Computed values

According to LAK, Ca1 In1 Mg2 O1 (P4/mmm, No. 123) (remark: doubtful: it includes the strain energy of another functional's geometry) has a formation energy from the elements of -1.16 eV/atom.
At the PET-MAD-S 1.6 (machine-learned potential) level, Nb5Cu (Cmmm) shows a formation energy from the elements of 0.07 eV/atom.
According to DFT-r2SCAN, Ag1 Au1 Pt6 (P4/mmm, No. 123) (3/3 SL) has a formation energy from the elements of 0.03 eV/atom.
According to DFT-r2SCAN, ordered Os4Al0.5Ga0.5 (P4/n, No. 85) (2/2 SL) has a formation energy from the elements of 0.14 eV/atom.
At the RPA@PBEsol level, B2 NiMn (Pm-3m) (remark: doubtful: it includes the strain energy of another functional's geometry) shows a formation energy from the elements of -0.16 eV/atom.
According to OFR2, Ir5 W1 (Cmmm, No. 65) (remark: doubtful: it includes the strain energy of another functional's geometry) has a formation energy from the elements of -0.22 eV/atom.
According to DFT-PBEsol, Cd3 Hg3 S4 Se2 (P1, No. 1) (1/1 SL) has a formation energy from the elements of -0.39 eV/atom.
At the DFT-r2SCAN level, Co8 Lu2 Nb1 V1 (P-4m2, No. 115) (1/1 SL) (remark: doubtful) shows a formation energy from the elements of -0.07 eV/atom.
According to DFT (LDA), Al2 Co3 Fe1 (P4/mmm, No. 123) (remark: doubtful: it includes the strain energy of another functional's geometry) has a formation energy from the elements of -0.44 eV/atom.
At the MACE-MPA-0 (machine-learned potential) level, ordered Zr0.5Ti0.5Ir3 (Fm-3m, No. 225) (1/1 SL) shows a formation energy from the elements of -0.69 eV/atom.
According to OFR2, Ba1 Ga1 Ge2 Pt1 (I4mm, No. 107) (remark: doubtful: it includes the strain energy of another functional's geometry) has a formation energy from the elements of -0.69 eV/atom.
At the TM level, Cu1 Hf1 Pd1 Ru1 (P4/mmm, No. 123) (2/2 SL) shows a formation energy from the elements of -0.45 eV/atom.